1. Ga1 Gd1 Pd2 Si2 (Cmmm): PBEsol+SOC electronic density of states near the Fermi level (within about 0.4 eV) 0.571 states/eV per atom, highest spin magnetic moment among all atomic sites 6.719 Bohr magnetons, maximum absolute local orbital moment 0.072 Bohr magnetons, mixing enthalpy with respect to P6/mmm GdPd2Ga3 and P6/mmm GdPd2Si3 -18.95 meV atom⁻¹
2. Ba2 O6 Ta1 Ti1 (Fm-3m), neutral Vac_Ba, 40-site supercell: rev-vdW-DF2 electronic density of states near the Fermi level (within about 0.4 eV) 0.192 states/eV per atom
3. Sc3ZrO6 (P21/m), As substituting for O (site 2 of 6), 1 in 24: r2SCAN+D3(BJ) electronic density of states near the Fermi level (within about 0.4 eV) 0.090 states/eV per atom
4. Fe1 Pd2 Se2 (Ibam): r2SCAN electronic density of states near the Fermi level (within about 0.4 eV) 0.511 states/eV per atom, near-E_F spin polarization -6.76 %, highest spin magnetic moment among all atomic sites 1.774 Bohr magnetons
5. Al3 Cu2 Y1 (P6/mmm), Hg_Al, 1 out of 18: HSE12s electronic density of states near the Fermi level (within about 0.4 eV) 0.223 states/eV per atom
6. Pd12InSb3 (P4/mmm), Si substituting for Sb (site 1 of 2), 1 in 6: SOGGA electronic density of states near the Fermi level (within about 0.4 eV) 0.389 states/eV per atom
7. ordered Sn0.1875Si0.3125Ge0.5 (R3m), neutral Vac_Ge (site 8 of 8), 48-site supercell: r2SCAN electronic density of states near the Fermi level (within about 0.4 eV) 0.132 states/eV per atom
8. As1 P3 (R3m), neutral Vac_P (site 3 of 3), 64-site supercell: optB86b-vdW electronic density of states near the Fermi level (within about 0.4 eV) 0.162 states/eV per atom
9. Ti5MoSi2 (P-4m2): EV93 electronic density of states near the Fermi level (within about 0.4 eV) 1.303 states/eV per atom
10. S9 Se1 Ta2 W3 (R3m): BEEF-vdW electronic density of states near the Fermi level (within about 0.4 eV) 0.280 states/eV per atom
11. Cu1 Mg2 Sc1 (C2/m), Li_Mg (12-fold site), 1 out of 16: HSE06 electronic density of states near the Fermi level (within about 0.4 eV) 0.560 states/eV per atom
12. Ca2Zn2In (P4/mbm), neutral O interstitial, 30-atom cell: LDA electronic density of states near the Fermi level (within about 0.4 eV) 0.555 states/eV per atom
13. CaMgAgAu4 (I-4m2): PBEsol electronic density of states near the Fermi level (within about 0.4 eV) 0.318 states/eV per atom, mixing enthalpy with respect to I-4m2 CaMgAg5 and I-4m2 CaMgAu5 -39.13 meV atom⁻¹
14. Co2 Ga1 Hf2 In1 Ir2 (P-4m2): PBEsol electronic density of states near the Fermi level (within about 0.4 eV) 0.472 states/eV per atom, near-E_F spin polarization 23.07 %, highest spin magnetic moment among all atomic sites 0.945 Bohr magnetons
15. Co2 Cr1 Zn2 (I4/mmm), neutral Vac_Cr, 25-site supercell: vdW-DF-cx electronic density of states near the Fermi level (within about 0.4 eV) 0.850 states/eV per atom
16. SrIrIn2Ga2 (Pmma), neutral Ir vacancy, 24-atom cell: r2SCAN+SOC electronic density of states near the Fermi level (within about 0.4 eV) 0.286 states/eV per atom